KAsTe2 (R-3m) / r²SCAN+rVV10 (remark: the crystal is unstable) / energy given off on taking up O2: 5.24 eV per molecule
K2LiCuF6 (Fm-3m) / r2SCAN meta-GGA / net magnetic moment: 0.00 μB per atom
KVF6 (potassium hexafluorovanadate(V)) (Fm-3m) / r²SCAN+U / net magnetic moment: 0.00 μB per atom
NbBeSi (P4/nmm) / DFT (PBE) / formation energy: -0.37 eV per atom